SiCl₄ in I4̄3m (at 1 GPa) was studied in PBEsol+D3(BJ), where its harmonic average of the effective mass of holes over crystal directions equals 1.523 m0.